## Mg2RhIr2Zn5 (space group P4/mbm)
r2SCAN meta-GGA results
distance between the nearest iridium and zinc atoms: 2.51 Å
distance between the nearest magnesium and iridium atoms: 2.56 Å
distance between the nearest rhodium and zinc atoms: 2.68 Å

## Ca₄Al₂(CO₃)(OH)₁₂·5H₂O (space group P1)
r2SCAN meta-GGA results
bandgap (r2SCAN, SOC not included): 5.26 eV

## Eu₂H₂BrCl (space group P4mm)
r2SCAN meta-GGA results
E_f: -1.66 eV per atom

## Li3CoMnO6 (space group C2)
r2SCAN+U results
electron effective mass along [101]: 2.5 mₑ
electron effective mass along [101̄]: 5.3 mₑ
electron effective mass along b: 17 mₑ

## Ba4AlSbO8 (space group Cmmm)
r2SCAN meta-GGA results
occupation n_5p per Ba atom: 5.9
mean energy of the filled barium 5p states measured from the valence band edge: -10.82 eV
occupation n_3p per Al atom: 0.7
mean energy of the filled aluminum 3p states measured from the valence band edge: -3.71 eV
occupation n_5s per Sb atom: 0.7
mean energy of the filled antimony 5s states measured from the valence band edge: -8.19 eV

## V-Al compound VAl (space group P2₁/m)
r2SCAN meta-GGA results
remark: With all its spins parallel, the crystal lies 128 meV per spin above this order in r2SCAN, which is far less than in the model. So its spins don't follow the model, and none of these values can be relied on; may be wrong, to judge by measurements
average spin moment per V atom including induced moments: 1.92 μ_B

## scandium selenide Sc₃Se (space group I4̄)
r2SCAN meta-GGA results
resistivity × MFP, worst axis: 54.6 ×10⁻¹⁶ Ω m²
spin polarization P of the electric current: 1 %

## cesium copper selenide CsCuSe₄ (space group P2₁2₁2₁)
r2SCAN+rVV10 results
average Cs Bader charge: 0.80 e
average Cu Bader charge: 0.39 e
average Se Bader charge: -0.30 e